Computed values

OFR2 predicts that a neutral S vacancy in Zr5Sb3S (space group P-31m) (54-atom cell) has a N(E) within ~0.4 eV of E_F of 0.558 states/eV per atom.

PBEsol gives Ga3BNAs3 (space group Cm) a N(E) within ~0.2 eV of E_F of 0.108 states/eV per atom.

PBEsol predicts that neutral Al on the Ge site (Al_Ge) in Ta6AlGe (space group Pm-3, No. 200) (pure-element reservoirs, 32-atom supercell) has a ΔE_f of 0.41 eV.

HSE12 gives a Mg substitutional on Ca (Mg_Ca) in RbCaH2F (space group P4/mmm, No. 123) (substitution level 1/6) a calculated largest spacing between adjacent energy levels near the Fermi level of 4.429 eV and a calculated energy gap between occupied and unoccupied states of 4.429 eV.

BEEF-vdW predicts that a neutral Ca vacancy in Ca2Au4AgAl3 (space group P-4m2) (30-atom cell) has a N(E) within ~0.4 eV of E_F of 0.423 states/eV per atom.

PBEsol predicts that a (101)-oriented Cr2Rh3Zn surface (space group P4/mmm, No. 123) (8.5-Å-thick slab) has an E_surf of 2.48 J/m².

r2SCAN+D3(BJ) predicts that neutral Rh on the Ag site (Rh_Ag) in Mg6RhAg2 (space group P-3m1, No. 164) (36 atoms/cell) has a N(E) within ~0.4 eV of E_F of 0.357 states/eV per atom.

HSE06@PBE predicts that SnO2 (space group P-3m1, No. 164) has a calculated lowest direct band-gap energy E_dir of 3.590 eV. In the lab, SnO2 (P42/mnm) shows a band gap of 3.5 eV (approximate).

HISS predicts that epsilon-Fe3C has a N(E) within ~0.4 eV of E_F of 0.251 states/eV per atom, a near-E_F spin polarization of -48.79 % and a largest atomic spin magnetic moment of 2.798 Bohr magnetons.

PBEsol gives a (001)-oriented Ta5Ru6Cu surface (space group Immm, No. 71) (6.6-Å-thick slab) a work function of 4.93 eV.

rVV10 gives CdBr2 (space group R-3m) (remark: doubtful) a hole effective mass m_h* harmonically averaged over directions of 2.874 m0.

PBEsol gives a neutral Rb vacancy (4-fold site) in Rb3NiO2 (space group P41212) (24-atom cell) a N(E) within ~0.4 eV of E_F of 0.484 states/eV per atom, a near-E_F spin polarization of -99.56 %, a total magnetic moment per cell of 5 Bohr magnetons and a largest atomic spin magnetic moment of 0.930 Bohr magnetons.